DFT results

compound; space group; functional; result
PtSnSe; Pca2_1, orthorhombic; r2SCAN; "average volume of platinum atoms by Bader partitioning 21.9 Å3; average volume of tin atoms by Bader partitioning 19.0 Å3; average volume of selenium atoms by Bader partitioning 22.1 Å3"
CsRbSnTeSe2; C2/m; r²SCAN+rVV10; "average volume of cesium atoms by Bader partitioning 42.5 Å3; average volume of rubidium atoms by Bader partitioning 30.3 Å3; average volume of tin atoms by Bader partitioning 22.8 Å3; average volume of tellurium atoms by Bader partitioning 56.9 Å3; average volume of selenium atoms by Bader partitioning 45.4 Å3"
IrSn; P6/mmm, hexagonal; r2SCAN; "average volume of iridium atoms by Bader partitioning 20.1 Å3; average volume of tin atoms by Bader partitioning 19.4 Å3"
Mo2Cr; P-3m1, trigonal; r2SCAN; "average volume of molybdenum atoms by Bader partitioning 16.2 Å3; average volume of chromium atoms by Bader partitioning 11.9 Å3"
Sr4Ag3Au5; Pm, monoclinic; r2SCAN; "average volume of strontium atoms by Bader partitioning 19.3 Å3; average volume of silver atoms by Bader partitioning 24.5 Å3; average volume of gold atoms by Bader partitioning 29.5 Å3"
LaAu4InAl2; R-3m, rhombohedral; r2SCAN; "average volume of lanthanum atoms by Bader partitioning 21.9 Å3; average volume of gold atoms by Bader partitioning 27.2 Å3; average volume of indium atoms by Bader partitioning 18.3 Å3; average volume of aluminum atoms by Bader partitioning 8.7 Å3"
La2IrAuGa; P2_1/m, monoclinic; r2SCAN; "average volume of lanthanum atoms by Bader partitioning 22.9 Å3; average volume of iridium atoms by Bader partitioning 26.1 Å3; average volume of gold atoms by Bader partitioning 31.2 Å3; average volume of gallium atoms by Bader partitioning 18.1 Å3"
Tl3Mn2USe6; C2/m, monoclinic; r²SCAN+rVV10; "average volume of thallium atoms by Bader partitioning 29.0 Å3; average volume of manganese atoms by Bader partitioning 12.7 Å3; average volume of uranium atoms by Bader partitioning 19.6 Å3; average volume of selenium atoms by Bader partitioning 29.7 Å3"